DFT results

BiSb<sub>3</sub>O<sub>4</sub>Br<sub>4</sub>, antimony-site tin (site 2 of 2) in a sheet, 1 in 6 by DFT-PBEsol (remark: doubtful) -> E<sub>vac</sub> − E<sub>CBM</sub> 5.72 eV
melilite-type La<sub>2</sub>Si<sub>3</sub>N<sub>4</sub>O<sub>3</sub>, (100) face, 7.8 Å film by DFT (r2SCAN) -> calculated lowest direct band-gap energy E<sub>dir</sub> 2.126 eV
YB4 [P4/mbm], (100) surface, 3.5 Å film by DFT (r2SCAN) -> electron work function 3.53 eV [experimental value: YB4 (phase not stated): work function = 3.45 eV (1890 K, effective work function, approximate, thermionic emission)]
Cu3Au5 [I4/mmm], neutral N interstitial, 32-atom cell by DFT-PBEsol -> max. displacement of host atoms 0.343 Å
quartz-type AlAsO<sub>4</sub> by DFT-PBE -> ΔE<sub>f</sub> -1.98 eV atom⁻¹ [experimental value: formation enthalpy = -1431.1 kJ/mol (298.15 K)]
MoSeTe [No. 186], freestanding sheet, 2 layers by r2SCAN+rVV10 (remark: doubtful) -> E<sub>vac</sub> − E<sub>VBM</sub> 5.75 eV
ordered PtGe<sub>0.5</sub>Si<sub>0.5</sub> [No. 31], (100) face, 5.4 Å film by SevenNet-l3i5 (machine-learned potential) -> surface energy γ 1.14 J/m²
In<sub>4</sub>NP<sub>2</sub>As [No. 160], (11-20) face, 4.0 Å film by RPBE -> E<sub>vac</sub> − E<sub>CBM</sub> 3.36 eV
Sr2Pt3O8 [R-3m] by DFT-PBE -> ΔE<sub>f</sub> -1.34 eV atom⁻¹
ordered As<sub>2</sub>Se<sub>0.5</sub>S<sub>2.5</sub>, freestanding sheet by DFT (LDA) -> calculated energy band gap 1.91 eV
Cd<sub>2</sub>SnPb<sub>2</sub>S<sub>5</sub> [No. 160], (11-20) face, 8.0 Å film by DFT-PBEsol -> average nearest-neighbor distance 2.583 Å, separation of the film's two opposite outermost atomic planes 6.702 Å, minimum nearest-neighbour distance 2.496 Å
Cu, (001) film, about 11 Å thick, with Au for the outermost Cu by DFT (LDA) -> near-Fermi-level density of states (DOS, window half-width ≈ 0.2 eV) 0.299 states/eV per atom
Mo<sub>3</sub>S<sub>4</sub>Se<sub>2</sub>, sulfur-site iodine (site 3 of 4) in a sheet, 1 in 12 by PBE0@PBE (remark: doubtful) -> E<sub>vac</sub> − E<sub>CBM</sub> 3.19 eV
ZrTi2 [P-6m2] by DFT (r2SCAN) -> volume per atom 18.9 Å^3/atom
TaTiGe<sub>2</sub>Si<sub>2</sub> [No. 22], (110) face, 8.4 Å film by DFT (r2SCAN) -> electron work function 4.20 eV
ordered Ge<sub>0.8</sub>Si<sub>0.2</sub> [No. 12], neutral missing germanium atom (site 1 of 4), 30-atom cell by DFT-PBEsol (remark: doubtful) -> M<sub>tot</sub> per cell 0.192 μ_B, largest local spin magnetic moment μ<sub>spin</sub> 0.018 μ_B